## SiO2(101) (α-cristobalite) with 2.4 trimethylsiloxy groups and 2.4 OH per nm², reaction O-H* + InMe3 → O-InMe2* + CH4 (first ligand exchange), cell area 1.63 nm²
transition-state theory on HSE06-D3(BJ)//r2SCAN+rVV10 results
remark: r2SCAN+rVV10 missed its lab check on barriers
log10 of the rate constant of crossing the barrier in s⁻¹ (from the adsorbed state, 300 °C): 6.6
log10 of the rate constant of crossing the barrier in s⁻¹ (from the adsorbed state, 400 °C): 7.5